Ti3Ga, (111) film, about 9 Å thick, with Au for the outermost Ga by DFT-PBEsol → electronic density of states near the Fermi level (within about 0.2 eV) 1.258 states/eV per atom, spin polarisation of the electronic states near the Fermi level -1.42 %, maximum local spin moment 0.282 Bohr magnetons
V₂Ti₃N₄ [C2/m, No. 12] by BEEF-vdW → electronic density of states near the Fermi level (within about 0.2 eV) 0.304 states/eV per atom
GaZnRu₂Sc₄ [R-3m, No. 166], (11-20) surface plane, thickness t = 11.4 Å by DFT-r2SCAN → electronic density of states near the Fermi level (within about 0.2 eV) 0.694 states/eV per atom
Nb₂Ti₂C₃ [C2/m, No. 12] by DFT-HSE06 → electronic density of states near the Fermi level (within about 0.2 eV) 0.278 states/eV per atom
Cu₂V [P6/mmm, No. 191], (10-11) surface plane, thickness t = 10.0 Å by DFT-HSE06 → electronic density of states near the Fermi level (within about 0.2 eV) 0.272 states/eV per atom
Cu₂Mg₂Ca [I4/mmm, No. 139], (100) surface plane, thickness t = 4.2 Å by r2SCAN+D3(BJ)-ATM (remark: doubtful) → electronic density of states near the Fermi level (within about 0.2 eV) 0.407 states/eV per atom
RhIrTi₄ [P4/mmm, No. 123], (110) surface plane, thickness t = 8.6 Å by DFT-PBEsol → electronic density of states near the Fermi level (within about 0.2 eV) 1.099 states/eV per atom
BiRh₂La₂ [P4/mbm, No. 127] by DFT-HSE06 (remark: doubtful) → electronic density of states near the Fermi level (within about 0.2 eV) 0.479 states/eV per atom